DFT results

Task: estimate the PET-OMAD-S (machine-learned potential) result for SrSn2Se3 (P-3m1, no. 164).
Answer: ΔHf -0.95 eV per atom

Q: What does LAK give for CaZnSiTe4 (I-4, no. 82)?
A: The ΔHf is -0.62 eV per atom.

Task: estimate the MS1 result for RaCaPd2O6 (P3m1, no. 156).
Answer: ΔHf -1.56 eV per atom

Q: What does r2SCAN give for Lu2CN2O2 (P6_3/mmc, no. 194)?
A: The ΔHf is -2.41 eV per atom.

Q: What does r2SCAN+SOC give for LaPt2Al2 (I4/mmm, no. 139) (remark: doubtful: it includes the strain energy of another functional's geometry)?
A: The ΔHf is -1.20 eV per atom.

Q: What does r2SCAN give for Sr2TlInCl2Br4 (Pm, no. 6)?
A: The ΔHf is -1.98 eV per atom.

Q: What does r2SCAN+rVV10 give for Pb3ZnSe3Te (R3m)?
A: The ΔHf is -0.54 eV per atom.

Task: estimate the r2SCAN+rVV10 result for HgZn4S4Te (R3m, no. 160).
Answer: ΔHf -0.71 eV per atom

Task: estimate the LDA result for LaCd5 (P6/mmm).
Answer: ΔHf -0.26 eV per atom

Task: estimate the PET-OMat-S (machine-learned potential) result for ordered Y2Se2.5S0.5 (P-1, no. 2).
Answer: ΔHf -1.92 eV per atom

Task: estimate the LDA result for ordered InP0.75Sb0.25 (Pmm2, no. 25) (remark: doubtful: it includes the strain energy of another functional's geometry).
Answer: ΔHf -0.15 eV per atom

Task: estimate the WC result for MgCd2Zn2S5 (Imm2, no. 44).
Answer: ΔHf -0.84 eV per atom